{"compound": "SrYAgSe₃", "space_group": "C2/m, #12", "system": "neutral Se antisite on the Ag site (Se_Ag), supercell size: 36 atoms, reference: pure elements", "method": "r2SCAN+D3(BJ)", "formation energy E_f [eV]": 1.4}
{"compound": "NaFeH₃", "space_group": "P6₃/mmc, #194", "system": "Cr at the Fe position (Cr_Fe), substituted fraction x = 1/6", "method": "MS-B86bl", "density of states N(E) averaged over approximately EF ± 0.4 eV [states/eV per atom]": 0.267, "DOS spin polarization near EF [%]": -66.08, "total spin moment ms of the cell [Bohr magnetons]": 10, "largest atomic spin magnetic moment [Bohr magnetons]": 3.034}
{"compound": "Al₂BAs₃ (100)", "space_group": "I4̄m2, #119", "system": "film thickness 9.4 Å", "method": "MACE-MPA-0 (machine-learned potential)", "surface energy [J m-2]": 0.5}
{"compound": "Nb₄W₃ (010)", "space_group": "Cm, #8", "system": "film thickness 4.8 Å", "method": "HSE06 hybrid DFT", "density of states N(E) averaged over approximately EF ± 0.2 eV [states/eV per atom]": 0.606}